Relaxed structures from a DFT study of the etch step (*Ge)GeBr3 + Cl2(g) → *GeCl + GeBr3Cl(g) (Cl2 breaking the last Ge-Ge back bond; once the site has reacted with 2 Br2) on Ge(100)-(2×1), with one Br on each dimer atom

They can include metastable forms, forms that only their symmetry keeps from distorting, and reference structures, such as a clean host or a free molecule. Many lattices were held, and may come from another functional. Learned potentials proposed many of the starting structures, and made any amorphous part.

A slab (10 Br, 56 Ge and 16 H atoms), relaxed in r2SCAN+rVV10 with the first 32 atoms held:
82
Lattice="11.3135 0 0 0 11.3135 0 0 0 25" pbc="T T F"
H 3.677 0.849 6.007
H 9.331 0.846 6
H 4.808 1.98 6.007
H 10.467 1.982 6
H 0.846 3.674 6
H 6.505 3.677 6.007
H 1.982 4.811 6
H 7.637 4.808 6.007
H 3.674 6.503 6
H 9.334 6.505 6.007
H 4.811 7.639 6
H 10.465 7.637 6.007
H 0.849 9.334 6.007
H 6.503 9.331 6
H 1.98 10.465 6.007
H 7.639 10.467 6
Ge 2.828 0 6.937
Ge 8.485 0 6.937
Ge 0 2.828 6.937
Ge 5.657 2.828 6.937
Ge 2.828 5.657 6.937
Ge 8.485 5.657 6.937
Ge 0 8.485 6.937
Ge 5.657 8.485 6.937
Ge 1.414 1.414 8.352
Ge 7.071 1.414 8.352
Ge 4.243 4.243 8.352
Ge 9.899 4.243 8.352
Ge 1.414 7.071 8.352
Ge 7.071 7.071 8.352
Ge 4.243 9.899 8.352
Ge 9.899 9.899 8.352
Ge 2.829 2.837 9.748
Ge 11.311 5.649 9.748
Ge 11.292 0.021 9.76
Ge 8.498 2.803 9.764
Ge 5.645 5.68 9.761
Ge 2.853 8.461 9.76
Ge 8.467 8.512 9.783
Ge 5.673 11.287 9.783
Ge 4.233 1.404 11.131
Ge 7.065 4.238 11.107
Ge 9.904 7.079 11.13
Ge 1.415 9.897 11.089
Ge 1.411 4.242 11.173
Ge 4.258 7.077 11.249
Ge 9.882 1.404 11.251
Ge 7.068 9.9 11.301
Ge 5.601 2.884 12.5
Ge 8.526 5.599 12.493
Ge 11.303 8.536 12.498
Ge 2.831 11.265 12.501
Ge 0.068 2.788 12.629
Ge 2.75 5.7 12.628
Ge 8.44 0.066 12.77
Ge 5.69 8.421 12.77
Ge 10.053 4.339 13.947
Ge 1.411 1.268 14.023
Ge 4.073 4.149 13.953
Ge 1.409 7.224 14.018
Ge 6.967 1.636 14.085
Ge 7.163 6.847 14.079
Ge 9.887 9.829 14.055
Ge 4.244 9.972 14.061
Ge 5.126 0.579 15.326
Ge 3.223 2.246 15.295
Ge 10.912 6.239 15.282
Ge 9.006 7.905 15.319
Ge 2.352 9.092 15.333
Ge 0.459 10.714 15.33
Ge 8.495 3.174 15.375
Ge 5.634 5.32 15.373
Br 9.416 1.565 16.702
Br 4.714 6.94 16.687
Br 5.646 3.534 16.996
Br 8.486 4.976 16.988
Br 2.283 2.553 17.388
Br 0.567 5.873 17.352
Br 5.739 0.002 17.476
Br 8.379 8.496 17.462
Br 2.793 9.073 17.628
Br 0.008 10.727 17.622

A slab (12 Br, 56 Ge and 16 H atoms), relaxed in r2SCAN+rVV10 with the first 32 atoms held:
84
Lattice="11.3135 0 0 0 11.3135 0 0 0 25" pbc="T T F"
H 3.677 0.849 6.007
H 9.331 0.846 6
H 4.808 1.98 6.007
H 10.467 1.982 6
H 0.846 3.674 6
H 6.505 3.677 6.007
H 1.982 4.811 6
H 7.637 4.808 6.007
H 3.674 6.503 6
H 9.334 6.505 6.007
H 4.811 7.639 6
H 10.465 7.637 6.007
H 0.849 9.334 6.007
H 6.503 9.331 6
H 1.98 10.465 6.007
H 7.639 10.467 6
Ge 2.828 0 6.937
Ge 8.485 0 6.937
Ge 0 2.828 6.937
Ge 5.657 2.828 6.937
Ge 2.828 5.657 6.937
Ge 8.485 5.657 6.937
Ge 0 8.485 6.937
Ge 5.657 8.485 6.937
Ge 1.414 1.414 8.352
Ge 7.071 1.414 8.352
Ge 4.243 4.243 8.352
Ge 9.899 4.243 8.352
Ge 1.414 7.071 8.352
Ge 7.071 7.071 8.352
Ge 4.243 9.899 8.352
Ge 9.899 9.899 8.352
Ge 2.818 2.828 9.748
Ge 11.308 0.019 9.756
Ge 8.508 2.818 9.774
Ge 5.651 5.681 9.765
Ge 11.257 5.676 9.751
Ge 2.882 8.458 9.766
Ge 8.452 8.491 9.755
Ge 5.678 11.295 9.796
Ge 1.314 4.198 11.117
Ge 7.122 4.308 11.127
Ge 1.468 9.925 11.079
Ge 9.886 1.388 11.242
Ge 4.28 1.47 11.156
Ge 9.847 7.103 11.174
Ge 4.29 7.069 11.275
Ge 7.042 9.806 11.268
Ge 0.016 8.557 12.442
Ge 5.742 2.922 12.533
Ge 2.707 5.628 12.467
Ge 2.893 11.306 12.502
Ge 8.49 11.22 12.644
Ge 11.306 2.805 12.684
Ge 8.426 5.704 12.651
Ge 5.715 8.402 12.891
Ge 7.007 1.347 13.932
Ge 4.032 4.144 13.857
Ge 1.369 7.121 13.87
Ge 1.463 1.319 13.997
Ge 9.888 4.322 14.027
Ge 10.022 9.884 14.037
Ge 4.209 9.934 14.103
Ge 7.214 7.016 14.446
Ge 3.298 2.285 15.246
Ge 2.287 8.939 15.225
Ge 5.113 0.562 15.303
Ge 8.372 2.835 15.255
Ge 10.947 6.151 15.259
Ge 0.618 10.784 15.324
Br 4.073 5.946 15.441
Ge 9.287 8.019 15.405
Br 6.429 3.632 16.345
Br 9.518 1.769 16.922
Ge 6.522 6.418 16.916
Br 6.191 8.735 17.117
Br 0.553 5.383 17.221
Br 3.031 3 17.411
Br 2.668 8.331 17.414
Br 0.935 0.093 17.548
Br 9.667 9.042 17.462
Br 5.605 0.455 17.564
Br 8.581 5.803 17.865
Br 5.172 5.781 18.741

A slab (9 Br, 1 Cl, 55 Ge and 16 H atoms), relaxed in r2SCAN+rVV10 with the first 32 atoms held:
81
Lattice="11.3135 0 0 0 11.3135 0 0 0 25" pbc="T T F"
H 3.677 0.849 6.007
H 9.331 0.846 6
H 4.808 1.98 6.007
H 10.467 1.982 6
H 0.846 3.674 6
H 6.505 3.677 6.007
H 1.982 4.811 6
H 7.637 4.808 6.007
H 3.674 6.503 6
H 9.334 6.505 6.007
H 4.811 7.639 6
H 10.465 7.637 6.007
H 0.849 9.334 6.007
H 6.503 9.331 6
H 1.98 10.465 6.007
H 7.639 10.467 6
Ge 2.828 0 6.937
Ge 8.485 0 6.937
Ge 0 2.828 6.937
Ge 5.657 2.828 6.937
Ge 2.828 5.657 6.937
Ge 8.485 5.657 6.937
Ge 0 8.485 6.937
Ge 5.657 8.485 6.937
Ge 1.414 1.414 8.352
Ge 7.071 1.414 8.352
Ge 4.243 4.243 8.352
Ge 9.899 4.243 8.352
Ge 1.414 7.071 8.352
Ge 7.071 7.071 8.352
Ge 4.243 9.899 8.352
Ge 9.899 9.899 8.352
Ge 2.816 2.836 9.746
Ge 11.3 0.01 9.77
Ge 8.52 2.801 9.769
Ge 5.649 5.671 9.752
Ge 11.269 5.666 9.773
Ge 2.855 8.471 9.766
Ge 8.475 8.498 9.773
Ge 5.678 11.305 9.76
Ge 4.242 1.411 11.119
Ge 7.116 4.278 11.097
Ge 1.426 9.901 11.122
Ge 1.357 4.209 11.16
Ge 4.283 7.085 11.234
Ge 9.821 7.056 11.206
Ge 7.113 9.936 11.233
Ge 9.904 1.39 11.271
Ge 5.736 2.827 12.438
Ge 2.84 0.001 12.524
Ge 2.763 5.639 12.533
Ge 0 8.486 12.498
Ge 0.012 2.807 12.701
Ge 8.309 5.714 12.664
Ge 5.681 8.57 12.671
Ge 8.514 11.301 12.779
Ge 4.145 4.08 13.773
Ge 1.397 7.077 13.95
Ge 9.85 4.316 13.958
Ge 1.467 1.329 14.077
Ge 6.991 1.491 14.054
Ge 10.049 9.839 14.127
Ge 4.235 9.975 14.061
Ge 7.105 7.396 14.318
Br 5.15 5.724 15.182
Ge 2.419 8.861 15.237
Ge 5.127 0.562 15.337
Ge 3.351 2.322 15.28
Ge 10.914 6.072 15.268
Ge 8.421 2.965 15.396
Ge 9.255 7.92 15.441
Ge 0.709 10.686 15.369
Cl 6.091 8.492 16.12
Br 9.689 1.443 16.586
Br 7.544 4.242 17.12
Br 3.061 3.167 17.398
Br 0.085 5.318 17.387
Br 2.848 8.059 17.356
Br 5.687 0.283 17.553
Br 9.196 8.512 17.667
Br 0.874 11.072 17.662

A slab (9 Br, 1 Cl, 55 Ge and 16 H atoms), relaxed in r2SCAN+rVV10 with the first 32 atoms held:
81
Lattice="11.3135 0 0 0 11.3135 0 0 0 25" pbc="T T F"
H 3.677 0.848 6.007
H 9.331 0.846 6
H 4.808 1.98 6.007
H 10.467 1.982 6
H 0.846 3.674 6
H 6.505 3.677 6.007
H 1.982 4.811 6
H 7.637 4.808 6.007
H 3.674 6.503 6
H 9.334 6.505 6.007
H 4.811 7.639 6
H 10.465 7.637 6.007
H 0.848 9.334 6.007
H 6.503 9.331 6
H 1.98 10.465 6.007
H 7.639 10.467 6
Ge 2.828 0 6.937
Ge 8.485 0 6.937
Ge 0 2.828 6.937
Ge 5.657 2.828 6.937
Ge 2.828 5.657 6.937
Ge 8.485 5.657 6.937
Ge 0 8.485 6.937
Ge 5.657 8.485 6.937
Ge 1.414 1.414 8.352
Ge 7.071 1.414 8.352
Ge 4.243 4.243 8.352
Ge 9.899 4.243 8.352
Ge 1.414 7.071 8.352
Ge 7.071 7.071 8.352
Ge 4.243 9.899 8.352
Ge 9.899 9.899 8.352
Ge 0.029 5.625 9.728
Ge 5.657 0.029 9.795
Ge 11.296 0.018 9.771
Ge 2.821 2.833 9.777
Ge 8.497 2.803 9.777
Ge 5.64 5.666 9.758
Ge 2.85 8.453 9.763
Ge 8.473 8.506 9.752
Ge 7.065 4.248 11.125
Ge 9.97 7.096 11.055
Ge 1.431 9.9 11.104
Ge 4.27 1.501 11.223
Ge 1.346 4.18 11.216
Ge 4.215 7.013 11.242
Ge 7.073 9.908 11.219
Ge 9.892 1.407 11.27
Ge 8.574 5.652 12.377
Ge 0.022 8.493 12.503
Ge 2.829 11.311 12.499
Ge 2.723 5.59 12.642
Ge 5.64 8.485 12.622
Ge 5.67 2.988 12.685
Ge 8.478 11.305 12.717
Ge 11.279 2.799 12.78
Ge 7.351 7.186 13.773
Ge 1.361 7.085 14.024
Ge 4.218 9.926 13.982
Ge 1.413 1.234 14.092
Ge 7.012 1.462 14.062
Ge 9.796 4.352 14.056
Ge 10.009 9.877 14.053
Ge 3.94 4.116 14.186
Cl 6.599 5.655 15.12
Ge 5.172 0.433 15.303
Ge 10.792 6.199 15.314
Ge 9.068 8.018 15.268
Ge 2.42 8.906 15.251
Ge 3.28 2.075 15.367
Ge 0.608 10.613 15.365
Ge 8.35 2.94 15.479
Br 3.642 5.538 16.066
Br 10.037 1.761 16.539
Br 7.089 3.507 17.351
Br 8.193 8.318 17.372
Br 3.13 8.518 17.42
Br 5.807 11.211 17.448
Br 11.253 5.638 17.499
Br 2.692 2.38 17.572
Br 0.201 10.48 17.655

A slab (9 Br, 1 Cl, 55 Ge and 16 H atoms), relaxed in r2SCAN+rVV10 with the first 32 atoms held:
81
Lattice="11.3135 0 0 0 11.3135 0 0 0 25" pbc="T T F"
H 3.677 0.848 6.007
H 9.331 0.846 6
H 4.808 1.98 6.007
H 10.467 1.982 6
H 0.846 3.674 6
H 6.505 3.677 6.007
H 1.982 4.811 6
H 7.637 4.808 6.007
H 3.674 6.503 6
H 9.334 6.505 6.007
H 4.811 7.639 6
H 10.465 7.637 6.007
H 0.848 9.334 6.007
H 6.503 9.331 6
H 1.98 10.465 6.007
H 7.639 10.467 6
Ge 2.828 0 6.937
Ge 8.485 0 6.937
Ge 0 2.828 6.937
Ge 5.657 2.828 6.937
Ge 2.828 5.657 6.937
Ge 8.485 5.657 6.937
Ge 0 8.485 6.937
Ge 5.657 8.485 6.937
Ge 1.414 1.414 8.352
Ge 7.071 1.414 8.352
Ge 4.243 4.243 8.352
Ge 9.899 4.243 8.352
Ge 1.414 7.071 8.352
Ge 7.071 7.071 8.352
Ge 4.243 9.899 8.352
Ge 9.899 9.899 8.352
Ge 8.478 8.502 9.745
Ge 11.303 0.01 9.77
Ge 5.64 0.059 9.773
Ge 2.814 2.843 9.777
Ge 8.503 2.796 9.774
Ge 0.015 5.633 9.752
Ge 5.64 5.664 9.756
Ge 2.849 8.447 9.766
Ge 7.044 4.22 11.113
Ge 9.922 7.076 11.101
Ge 1.419 9.878 11.112
Ge 7.093 9.967 11.144
Ge 4.25 1.504 11.226
Ge 1.375 4.205 11.237
Ge 4.231 7.019 11.248
Ge 9.916 1.409 11.266
Ge 8.508 5.609 12.427
Ge 0.013 8.464 12.522
Ge 5.685 8.555 12.518
Ge 2.824 11.296 12.496
Ge 5.638 2.994 12.69
Ge 2.757 5.6 12.697
Ge 8.501 11.291 12.689
Ge -0.001 2.799 12.77
Ge 7.276 7.214 13.75
Ge 4.236 9.897 13.946
Ge 7.011 1.44 13.988
Ge 9.814 4.325 14.043
Ge 1.419 1.219 14.1
Ge 1.354 7.069 14.067
Ge 9.979 9.833 14.064
Ge 3.905 4.098 14.301
Cl 5.802 6.219 15.004
Ge 2.439 8.906 15.246
Ge 5.223 0.382 15.265
Ge 10.763 6.176 15.331
Ge 9.011 7.963 15.279
Ge 3.316 1.98 15.403
Ge 8.342 2.91 15.403
Ge 0.588 10.589 15.36
Br 3.212 5.287 16.293
Br 9.876 1.722 16.653
Br 6.966 3.823 17.023
Br 8.131 8.234 17.383
Br 3.23 8.578 17.388
Br 5.983 11.246 17.39
Br 11.115 5.619 17.539
Br 2.715 2.048 17.629
Br 0.142 10.407 17.639

A slab (12 Br, 56 Ge and 16 H atoms), relaxed in r2SCAN+rVV10 with the first 32 atoms held:
84
Lattice="11.3135 0 0 0 11.3135 0 0 0 30" pbc="T T F"
H 3.677 0.849 6.007
H 9.331 0.846 6
H 4.808 1.98 6.007
H 10.467 1.982 6
H 0.846 3.674 6
H 6.505 3.677 6.007
H 1.982 4.811 6
H 7.637 4.808 6.007
H 3.674 6.503 6
H 9.334 6.505 6.007
H 4.811 7.639 6
H 10.465 7.637 6.007
H 0.849 9.334 6.007
H 6.503 9.331 6
H 1.98 10.465 6.007
H 7.639 10.467 6
Ge 2.828 0 6.937
Ge 8.485 0 6.937
Ge 0 2.828 6.937
Ge 5.657 2.828 6.937
Ge 2.828 5.657 6.937
Ge 8.485 5.657 6.937
Ge 0 8.485 6.937
Ge 5.657 8.485 6.937
Ge 1.414 1.414 8.352
Ge 7.071 1.414 8.352
Ge 4.243 4.243 8.352
Ge 9.899 4.243 8.352
Ge 1.414 7.071 8.352
Ge 7.071 7.071 8.352
Ge 4.243 9.899 8.352
Ge 9.899 9.899 8.352
Ge 2.818 2.828 9.748
Ge 11.308 0.019 9.756
Ge 8.508 2.818 9.774
Ge 5.651 5.681 9.765
Ge 11.257 5.675 9.751
Ge 2.882 8.458 9.766
Ge 8.452 8.491 9.755
Ge 5.678 11.295 9.796
Ge 1.314 4.198 11.117
Ge 7.123 4.308 11.126
Ge 1.469 9.925 11.079
Ge 9.886 1.388 11.242
Ge 4.28 1.469 11.156
Ge 9.848 7.103 11.173
Ge 4.29 7.069 11.274
Ge 7.042 9.806 11.268
Ge 0.016 8.556 12.442
Ge 5.742 2.921 12.533
Ge 2.707 5.628 12.467
Ge 2.893 11.306 12.502
Ge 8.428 5.702 12.649
Ge 8.491 11.219 12.644
Ge 11.307 2.805 12.684
Ge 5.715 8.402 12.89
Ge 7.007 1.346 13.932
Ge 4.032 4.143 13.856
Ge 1.37 7.121 13.87
Ge 1.464 1.318 13.997
Ge 9.889 4.322 14.027
Ge 10.023 9.884 14.037
Ge 4.21 9.933 14.102
Ge 7.218 7.016 14.441
Ge 3.299 2.284 15.246
Ge 2.288 8.939 15.224
Ge 5.114 0.561 15.303
Ge 8.372 2.834 15.254
Ge 10.948 6.15 15.259
Ge 0.618 10.784 15.324
Br 4.073 5.946 15.439
Ge 9.289 8.019 15.405
Br 6.429 3.629 16.345
Br 9.52 1.767 16.919
Ge 6.524 6.413 16.904
Br 6.193 8.731 17.106
Br 0.555 5.384 17.221
Br 3.033 3 17.411
Br 2.67 8.331 17.414
Br 0.936 0.093 17.548
Br 9.668 9.04 17.462
Br 5.606 0.451 17.564
Br 8.582 5.801 17.859
Br 5.176 5.782 18.733

A slab (12 Br, 2 Cl, 56 Ge and 16 H atoms), relaxed in r2SCAN+rVV10 with the first 32 atoms held:
86
Lattice="11.3135 0 0 0 11.3135 0 0 0 30" pbc="T T F"
H 3.677 0.849 6.007
H 9.331 0.846 6
H 4.808 1.98 6.007
H 10.467 1.982 6
H 0.846 3.674 6
H 6.505 3.677 6.007
H 1.982 4.811 6
H 7.637 4.808 6.007
H 3.674 6.503 6
H 9.334 6.505 6.007
H 4.811 7.639 6
H 10.465 7.637 6.007
H 0.849 9.334 6.007
H 6.503 9.331 6
H 1.98 10.465 6.007
H 7.639 10.467 6
Ge 2.828 0 6.937
Ge 8.485 0 6.937
Ge 0 2.828 6.937
Ge 5.657 2.828 6.937
Ge 2.828 5.657 6.937
Ge 8.485 5.657 6.937
Ge 0 8.485 6.937
Ge 5.657 8.485 6.937
Ge 1.414 1.414 8.352
Ge 7.071 1.414 8.352
Ge 4.243 4.243 8.352
Ge 9.899 4.243 8.352
Ge 1.414 7.071 8.352
Ge 7.071 7.071 8.352
Ge 4.243 9.899 8.352
Ge 9.899 9.899 8.352
Ge 11.264 5.671 9.749
Ge 11.308 0.019 9.76
Ge 2.817 2.829 9.751
Ge 8.512 2.814 9.772
Ge 5.649 5.682 9.764
Ge 2.881 8.459 9.767
Ge 8.453 8.49 9.757
Ge 5.677 11.294 9.8
Ge 1.317 4.201 11.124
Ge 7.123 4.303 11.12
Ge 1.472 9.927 11.083
Ge 9.888 1.39 11.244
Ge 4.276 1.468 11.161
Ge 9.858 7.1 11.165
Ge 4.292 7.073 11.276
Ge 7.044 9.806 11.27
Ge 0.019 8.554 12.442
Ge 5.744 2.919 12.533
Ge 2.71 5.633 12.477
Ge 2.895 11.304 12.513
Ge 8.439 5.699 12.63
Ge 8.487 11.226 12.645
Ge 11.306 2.808 12.69
Ge 5.72 8.404 12.886
Ge 7.008 1.353 13.941
Ge 4.037 4.14 13.862
Ge 1.37 7.125 13.877
Ge 1.461 1.32 14
Ge 9.892 4.335 14.028
Ge 10.026 9.887 14.033
Ge 4.22 9.932 14.114
Ge 7.236 7.013 14.408
Ge 2.293 8.942 15.231
Ge 5.119 0.561 15.319
Ge 3.301 2.279 15.254
Ge 8.375 2.847 15.254
Ge 10.946 6.163 15.271
Ge 0.619 10.783 15.32
Ge 9.284 8.032 15.407
Br 4.074 5.944 15.45
Br 6.434 3.631 16.366
Br 9.543 1.797 16.915
Ge 6.525 6.416 16.853
Br 6.13 8.735 16.961
Br 0.546 5.386 17.234
Br 3.031 2.996 17.419
Br 2.64 8.337 17.429
Br 0.914 0.085 17.547
Br 9.574 9.083 17.461
Br 5.615 0.449 17.581
Br 8.575 5.833 17.851
Br 5.181 5.819 18.733
Cl 6.631 7.963 20.414
Cl 7.624 9.49 21.271

A slab (12 Br, 2 Cl, 56 Ge and 16 H atoms), relaxed in r2SCAN+rVV10 with the first 32 atoms held:
86
Lattice="11.3135 0 0 0 11.3135 0 0 0 30" pbc="T T F"
H 3.677 0.849 6.007
H 9.331 0.846 6
H 4.808 1.98 6.007
H 10.467 1.982 6
H 0.846 3.674 6
H 6.505 3.677 6.007
H 1.982 4.811 6
H 7.637 4.808 6.007
H 3.674 6.503 6
H 9.334 6.505 6.007
H 4.811 7.639 6
H 10.465 7.637 6.007
H 0.849 9.334 6.007
H 6.503 9.331 6
H 1.98 10.465 6.007
H 7.639 10.467 6
Ge 2.828 0 6.937
Ge 8.485 0 6.937
Ge 0 2.828 6.937
Ge 5.657 2.828 6.937
Ge 2.828 5.657 6.937
Ge 8.485 5.657 6.937
Ge 0 8.485 6.937
Ge 5.657 8.485 6.937
Ge 1.414 1.414 8.352
Ge 7.071 1.414 8.352
Ge 4.243 4.243 8.352
Ge 9.899 4.243 8.352
Ge 1.414 7.071 8.352
Ge 7.071 7.071 8.352
Ge 4.243 9.899 8.352
Ge 9.899 9.899 8.352
Ge 2.817 2.829 9.749
Ge 11.306 0.02 9.757
Ge 8.51 2.818 9.773
Ge 5.652 5.681 9.764
Ge 11.259 5.673 9.75
Ge 2.883 8.459 9.767
Ge 8.455 8.488 9.758
Ge 5.677 11.294 9.797
Ge 1.318 4.202 11.119
Ge 7.124 4.307 11.127
Ge 1.47 9.927 11.079
Ge 9.887 1.391 11.241
Ge 4.28 1.47 11.158
Ge 9.852 7.097 11.176
Ge 4.296 7.074 11.275
Ge 7.045 9.806 11.268
Ge 0.021 8.554 12.439
Ge 5.744 2.92 12.533
Ge 2.712 5.633 12.469
Ge 2.89 11.31 12.504
Ge 8.488 11.225 12.642
Ge 11.307 2.808 12.683
Ge 8.431 5.698 12.654
Ge 5.722 8.408 12.89
Ge 7.008 1.35 13.938
Ge 4.037 4.146 13.858
Ge 1.375 7.124 13.871
Ge 1.46 1.325 13.998
Ge 9.894 4.321 14.034
Ge 10.03 9.888 14.03
Ge 4.213 9.939 14.101
Ge 7.232 7.024 14.438
Ge 3.299 2.288 15.249
Ge 2.294 8.945 15.226
Ge 5.112 0.565 15.309
Ge 8.377 2.832 15.261
Ge 10.957 6.15 15.262
Ge 0.621 10.789 15.322
Br 4.087 5.96 15.43
Ge 9.306 8.022 15.399
Br 6.437 3.645 16.348
Br 9.511 1.773 16.939
Ge 6.546 6.409 16.904
Br 6.21 8.746 17.081
Br 0.567 5.408 17.232
Br 3.04 3.012 17.41
Br 2.681 8.359 17.422
Br 9.681 9.048 17.448
Br 0.931 0.107 17.543
Br 5.599 0.46 17.569
Br 8.596 5.818 17.883
Br 5.178 5.813 18.726
Cl 7.025 9.427 20.014
Cl 7.626 10.021 21.834

A slab (12 Br, 2 Cl, 56 Ge and 16 H atoms), relaxed in r2SCAN+rVV10 with the first 32 atoms held:
86
Lattice="11.3135 0 0 0 11.3135 0 0 0 30" pbc="T T F"
H 3.677 0.849 6.007
H 9.331 0.846 6
H 4.808 1.98 6.007
H 10.467 1.982 6
H 0.846 3.674 6
H 6.505 3.677 6.007
H 1.982 4.811 6
H 7.637 4.808 6.007
H 3.674 6.503 6
H 9.334 6.505 6.007
H 4.811 7.639 6
H 10.465 7.637 6.007
H 0.849 9.334 6.007
H 6.503 9.331 6
H 1.98 10.465 6.007
H 7.639 10.467 6
Ge 2.828 0 6.937
Ge 8.485 0 6.937
Ge 0 2.828 6.937
Ge 5.657 2.828 6.937
Ge 2.828 5.657 6.937
Ge 8.485 5.657 6.937
Ge 0 8.485 6.937
Ge 5.657 8.485 6.937
Ge 1.414 1.414 8.352
Ge 7.071 1.414 8.352
Ge 4.243 4.243 8.352
Ge 9.899 4.243 8.352
Ge 1.414 7.071 8.352
Ge 7.071 7.071 8.352
Ge 4.243 9.899 8.352
Ge 9.899 9.899 8.352
Ge 11.264 5.671 9.748
Ge 11.307 0.02 9.759
Ge 2.817 2.829 9.751
Ge 8.51 2.816 9.772
Ge 5.649 5.682 9.764
Ge 2.881 8.46 9.767
Ge 8.453 8.49 9.757
Ge 5.678 11.295 9.799
Ge 1.317 4.2 11.125
Ge 7.12 4.303 11.122
Ge 1.47 9.928 11.084
Ge 9.886 1.391 11.244
Ge 4.276 1.466 11.161
Ge 9.858 7.099 11.165
Ge 4.291 7.073 11.275
Ge 7.044 9.807 11.27
Ge 0.019 8.552 12.443
Ge 5.741 2.917 12.534
Ge 2.709 5.632 12.478
Ge 2.893 11.302 12.515
Ge 8.438 5.699 12.629
Ge 8.488 11.225 12.647
Ge 11.304 2.809 12.692
Ge 5.717 8.406 12.885
Ge 7.007 1.351 13.941
Ge 4.033 4.136 13.864
Ge 1.368 7.123 13.88
Ge 1.459 1.319 14.003
Ge 9.889 4.337 14.029
Ge 10.025 9.885 14.033
Ge 4.218 9.93 14.117
Ge 7.235 7.016 14.402
Ge 2.291 8.94 15.236
Ge 5.12 0.557 15.319
Ge 3.299 2.274 15.257
Ge 8.37 2.849 15.252
Ge 10.943 6.165 15.275
Ge 0.616 10.781 15.323
Ge 9.279 8.034 15.409
Br 4.066 5.939 15.456
Br 6.424 3.627 16.363
Ge 6.51 6.405 16.834
Br 9.543 1.807 16.913
Br 6.112 8.726 16.946
Br 0.544 5.383 17.236
Br 3.027 2.989 17.422
Br 2.628 8.336 17.436
Br 9.554 9.087 17.463
Br 0.902 0.083 17.55
Br 5.622 0.444 17.579
Br 8.569 5.829 17.829
Br 5.181 5.819 18.732
Cl 6.664 7.947 20.397
Cl 7.683 9.459 21.253
